DFT results

K2PbSSe (space group P-1), Te substituting for Se, 1 in 6
functional: hybrid DFT (HSE06)
lattice constant a: 4.397 Å
b-axis length: 9.145 Å
c-axis lattice parameter: 9.659 Å
doped-site bond distance d_avg, averaged over the 2 nearest neighbours: 3.098 Å
relative variation of the volume per atom: 1.524 %